Calculated properties

PET-OMat-S (machine-learned potential) predicts that Cd₃ZnTe₂Se₂ [Cmm2, #35] has an E_form of -0.53 eV/atom.